Simulation summary

rev-vdW-DF2 predicts that an ordered monolayer of the sulfonic acid C18H38O3S (R-SO3H → RSO3* + H*, R = octadecyl, H* on a surface anion) on bare wurtzite ZnO(10-10) (remark: not checked against measurements; a small difference, which magnifies errors) has a reaction energy per additional molecule as coverage goes from 2.39 to 2.98 nm⁻² (negative if favourable) of -4.2 eV and a reaction energy per additional molecule as coverage goes from 2.98 to 3.98 nm⁻² (negative if favourable) of -3.6 eV.
r2SCAN predicts that Ir on Si's site in RuSi (space group Pm-3m) (rich limits set by the pure elements or spontaneous vacancies, ignoring other compounds) (remark: not checked against measurements) has an Ir impurity formation energy in the Ru-rich limit, referenced to bulk Ir of 2.63 eV and an Ir impurity formation energy in the Si-rich limit, referenced to bulk Ir of 2.90 eV.
r2SCAN ΔSCF on r2SCAN+rVV10 geometries gives a surface O atom (bonded to H and 2 Al; donating an H bond to O; 2.5 Å below the adsorbate-free surface's top heavy atom) beside intact adsorbed W(CO)6 on amorphous Al2O3 with 7.2 OH per nm² (coverage 0.90 per nm²) (remark: its lab check passed, but had no case like this; one small patch, and a learned potential made the glass; the surface is metastable, as it has a lower form; a bond of the surface opens) an O 1s binding energy (referenced to the vacuum level of the adsorbate-free surface, calibrated to one measured line) of 537.72 eV, a XPS chemical shift of O 1s from the substrate component of 1.69 eV, an initial-state part of BE(O 1s) − BE(substrate O 1s) of 1.25 eV and a final-state term of ΔEB(O 1s) relative to the substrate peak of 0.44 eV.
r2SCAN predicts that an O atom (bonded to 1 In, 1 Ga and 2 Zn; 3.52 Å from the defect) at interstitial H (charge -1; as a hydroxyl; nearest metals In at 2.6 Å, In at 2.6 Å, Zn at 2.8 Å, In at 2.9 Å and Zn at 3.1 Å) in amorphous In-Ga-Zn-O (In:Ga:Zn = 2:1:2) (remark: not checked against measurements; a learned potential made the glass; it may ionize in a larger cell; metals trap two of the electrons, and in HSE06 such forms are almost never as stable as charge +1; without the cell's charged background, about 0.2 eV higher per unit of positive charge; with the core hole its sign may differ) has an initial-state contribution to the O 1s binding energy shift from the average over O atoms in the defect-free film of -0.12 eV and an initial-state O 1s core-level binding energy shift relative to the same atom in the defect-free structure of -0.19 eV.
r2SCAN on HSE06 geometries gives Ni on Ge's site in rutile GeO2 (space group P42/mnm) (charge -1, spin 1/2, about D2h symmetry, nucleus: Ge with 6 O at 1.87 to 1.94 Å, 3.4 Å from the atom with the most spin, mean of 4 alike) a nuclear quadrupole coupling constant CQ of ⁷³Ge of 13.6 MHz and an integrated spin magnetization in the atom's Voronoi volume of 0.001 electrons.
HISS predicts that the hydrogen interstitial (H_i) in the vicinity of the SiO2–4H-SiC(11-20) interface (in a-SiO2, 2.2 Å from interface 1, nearest neighbours 1 O (q = +1) and 1 O (q = -1), EF at the top of the 4H-SiC valence band, vs. H2 molecules) (remark: one site in one model; the defect moves or rebonds away from this site; the H stays a proton, with its electrons on the stack's own atoms; not checked against measurements) has a defect formation energy E_f for q = 0 of -0.40 eV.
binary-encounter-Bethe (BEB) theory on G0W0 levels//ωB97X-D3(BJ) predicts that gaseous MoO2Cl(OiPr) (name: chloro(isopropoxo)dioxomolybdenum) (remark: not checked against measurements) has a total electron ionization cross section at 100 eV of 20.1 Å², a total electron ionization cross section at 200 eV of 16.6 Å², a total electron ionization cross section at 500 eV of 10.0 Å² and a total electron ionization cross section at 1000 eV of 6.13 Å².
HSE06 on r2SCAN geometries predicts that an In atom (bonded to 5 O; 3.40 Å from the defect) at an O vacancy with one H 3.0 Å away (charge -1; as H on metal; the missing O was bonded to 3 Ga; the metals nearest to the vacant site are Ga at 1.4 Å, Ga at 1.7 Å, Ga at 2.2 Å, Ga at 3.5 Å and Ga at 3.5 Å) in amorphous In-Ga oxide (In:Ga = 1:5) (remark: such values missed their lab check, which had only other elements; a learned potential made the glass; metals trap two of the electrons, and in HSE06 such forms are almost never as stable as charge +1; includes a lasting rearrangement of the glass) has a C_Q (e²qQ/h) of ¹¹⁵In of 166 MHz.
r2SCAN+rVV10 with HSE06 band edges + a polaron self-interaction correction gives interstitial F in Mg3CdTe4 (space group P-43m) (an ordered alloy) (remark: a lower state may be missing; a charge may not be stable; such peaks were too low in GaN) a photoluminescence peak energy for radiative recombination of a conduction-band electron with the defect in charge state 0 of 1.91 eV.
TASK gives the arsenic vacancy near the interface between Al2O3 and Ga-terminated GaAs(001) (1.7 Å into the GaAs from interface 1, the upper cation-terminated (001) face of GaAs against Al2O3, site bonded to 4 Ga) (remark: one site in one model; the defect moves or rebonds away from this site; includes a wider rearrangement of the stack; a lower state of another sort isn't counted; not converged with the cell's size; the same calculation in HSE06 missed its lab check) an Et − Ev (+1/-1), GaAs of 0.80 eV.
HSE06 gives the complex formed by substitutional B and substitutional O in diamond (carbon) (charge-state-specific ground-state geometry) (remark: the spin is unsure) a defect level E(0/-1) − Ev, hydrostatic strain with ΔV/V₀ = -1.5% of 3.649 eV, a defect level E(0/-1) − Ev, hydrostatic strain with ΔV/V₀ = +1.5% of 3.496 eV, a charge transition level ε(0/-1) relative to the VBM at -2% biaxial strain in the (001) plane, most favorable defect orientation of 3.497 eV, a charge transition level ε(0/-1) relative to the VBM at +2% biaxial strain in the (001) plane, most favorable defect orientation of 3.083 eV, a CTL (0/-1) from the valence band edge at -1% strain, [110] uniaxial loading, most favourable orientation of 3.496 eV and a CTL (0/-1) from the valence band edge at +1% strain, [110] uniaxial loading, most favourable orientation of 3.491 eV.
r2SCAN on r2SCAN+rVV10 geometries predicts that a C atom (in CH3; bonded to 3 H, and to Ag of the surface) of the adsorbed product of the step AlMe3 → AlMe2* + Me* on uncovered (111) face of silver (areal coverage of 0.87 per square nanometer) (remark: the product may have lower forms) has a C Bader charge (ground state) of -0.22 e, an atoms-in-molecules (AIM) charge on C with the core vacancy present and its charge counted of -1.16 e and an adsorbate Bader electron gain in the core-hole state (overstates charge transfer) of 0.73.
r2SCAN+rVV10 gives the reaction Si-H* + Sn(NMe2)4 → Si-Sn(NMe2)3* + HNMe2 (ligand exchange on a hydrogen-ended surface) on Si0.5Ge0.5(100)-(2×1), with one H on each dimer atom (1.22 nm² cell) (remark: one random arrangement of the alloy) a ZPE shift of the initial-state adsorption energy (before reaction) of 0.01 eV and a ZPE correction to the reaction energy, separated reactants → separated products of 0.09 eV.
r2SCAN+rVV10 predicts that CHF3 adsorbed at the bare (100) facet of MgO (coverage 0.71 × 10¹⁴ cm⁻², molecular state) has a shortest interfacial F-Mg bond, adsorbate F to substrate Mg of 2.50 Å, a maximum adsorption-induced C–F bond length change of 0.013 Å and a maximum adsorption-induced C–H bond length change of -0.003 Å.
RPBE//rev-vdW-DF2 predicts that the dissociation of adsorbed CH3CH2CH3 into adsorbed CH3CH2CH2 and H on the Si/Ti-terminated Ti5Si3(0001) surface (remark: not checked against measurements; the program warned about an electronic state) has a ΔE_rxn (species adsorbed separately) of -1.45 eV.
LDA predicts that the polar Pca2₁ phase of HfO2 with 6.25 cat.% Ca and compensating vacancies on 3.12% of O sites ((111) film, εxx = εyy = 0%, single SQS cell (Hf30Ca2O62), lowest unconstrained switching pathway found, 32 f.u. switched) (remark: not checked against measurements) has a transition-state energy for polarization switching, relative to the initial polar state of 27.7 meV per formula unit.
HSE06 gives the complex formed by a Li substitutional on Be and a H interstitial defect in wurtzite beryllium oxide (charge-state-specific ground-state geometry) (remark: not checked against measurements) a ΔEf (q = +1, EF = E_VBM) at a hydrostatic volume change ΔV/V0 = -1.5% of 148 meV, a ΔEf (q = +1, EF = E_VBM) at a hydrostatic volume change ΔV/V0 = +1.5% of -152 meV, a change in defect formation energy at -2% biaxial strain in the (001) plane for charge state +1, with the Fermi level at the VBM of 265 meV, a change in defect formation energy at +2% biaxial strain in the (001) plane for charge state +1, with the Fermi level at the VBM of -237 meV, an E_form(ε = -1%) − E_form(ε = 0), uniaxial σ ∥ [100], q = +1, EF = EV, lowest-energy orientation of 42 meV and an E_form(ε = +1%) − E_form(ε = 0), uniaxial σ ∥ [100], q = +1, EF = EV, lowest-energy orientation of -45 meV.
r2SCAN predicts that (100) cleavage of barium zirconate (space group Pm-3m, No. 221) (cubic perovskite structure, cleaved across a 2.10 Å interlayer gap, exposing an Zr,O layer on one surface and an Ba,O layer on the opposite surface) (remark: may depend on the slab's thickness) has a rigid separation energy in the large-separation limit of 2.559 J/m².
r2SCAN gives an ordered substitutional alloy with Cr occupying 1/16 of the W sites in tungsten (space group Im-3m, No. 229) (neutral W15Cr supercell, space group Pm-3m, uniaxial tension along [100], transverse stresses relaxed) (remark: not checked against measurements; run without spin, though a magnetic state lies lower at the highest stress; earlier instabilities weren't tested) an ideal tensile strength (first maximum of the true stress) of 31.5 GPa, an ε_eng at peak tensile stress of 15 % and a relative change in ideal tensile strength (ITS) compared with the undoped material of -2.5 %.
RPBE//rev-vdW-DF2 gives the reaction Ni(CH2CHCH2)(Cp)* → Ni(cyclo[CCHCHCHCH])(CH2CHCH2)* + H* on Al/Ni-terminated NiAl(110) precovered with 0.6 Ni(Cp) per nm² (cell cross-section 1.64 nm^2) (remark: an adsorbate's ring lies on the surface, and has nearly left its metal; DFT didn't follow the whole path) an ETS − E(separately adsorbed products) of 1.16 eV.
r2SCAN+rVV10 gives polar orthorhombic (Pca21) ZrO2 ((011) film at -2% biaxial strain, uniform polarization reversal with the polar and spacer layers swapping roles) a mean anion shift relative to the cation sublattice of 0.601 Å and an effective charge per anion over the polarization reversal path of -1.99 e.
RPBE//rev-vdW-DF2 predicts that cyclo[C(CHCH)CHCHCHCH]* on Rh(100) (remark: the same calculation in rev-vdW-DF2 missed its lab check) has a reaction energy of formation from gaseous CH4 and gaseous H2 of 7.72 eV.
r2SCAN ΔSCF predicts that an In atom (neighbours O at 2.08, 2.13, 2.17 and 2.20 Å; H at 1.86 Å; nearest metal In at 3.15 Å; 1.86 Å from the defect) at an O vacancy holding one H (charge +1; as H on metal; the missing O was bonded to 3 In; nearest metals In at 2.0 Å, In at 2.0 Å, In at 2.2 Å, Zn at 3.3 Å and In at 3.6 Å) in amorphous oxide of In and Zn in the atomic ratio 5:1 (remark: not checked against measurements; a learned potential made the glass; without the cell's charged background, about 0.2 eV higher per unit of positive charge) has a ΔEB(In 3d) with respect to the pristine-film In average of 0.43 eV.
r2SCAN gives a Ga atom (bonded to 4 O; 3.88 Å from the defect) at an O vacancy (charge 0; the missing O was bonded to 1 In and 2 Ga; nearest metals Ga at 1.6 Å, In at 1.7 Å, Ga at 2.2 Å, Zn at 2.9 Å and In at 3.1 Å) in amorphous In-Ga-Zn-O (In:Ga:Zn = 2:3:1) (remark: not checked against measurements; a learned potential made the glass; with the core hole its sign may differ) an initial-state contribution to the Ga 1s binding energy shift from the average over Ga atoms in the defect-free film of 0.22 eV and an initial-state Ga 1s core-level binding energy shift relative to the same atom in the defect-free structure of 0.01 eV.